Simulation summary

compound & space group & case & functional & remark & result \\
\hline
monoclinic HfO$_{2}$ & P2$_{1}$/c, #14 & $\mathrm{W_{Hf}}$-$\mathrm{Y_{Hf}}$ pair, charge -1, spin 1, about C1 symmetry, nucleus: O with 1 W at 1.99 Å, 1 Hf at 2.03 Å and 1 Y at 2.29 Å, 1.99 Å from the atom with the most spin & r²SCAN on HSE06 geometries & - & nuclear quadrupole coupling constant of ¹⁷O -2.62 MHz; ∫(ρ↑ − ρ↓) dV over the atom's Voronoi cell 0.066 electrons \\
Si$_{0.5}$Ge$_{0.5}$(100)-p(2×2) (clean, asymmetric-dimer model) & - & F atom (in F3S; bonded to S; F-S 1.60 Å) of reacted SF6 (split into F3S (on Ge), F (on Ge) and 2 × F (on Si)), at a coverage of 0.82/nm² & r²SCAN on r²SCAN+rVV10 geometries & one random arrangement of the alloy; other products may be lower; less sure, as electrons probably drifted into a level that the hole pulls down & atoms-in-molecules (AIM) charge on F with the core vacancy present and its charge counted 0.01 e; adsorbate Bader electron gain in the core-hole state (overstates charge transfer) 0.42 \\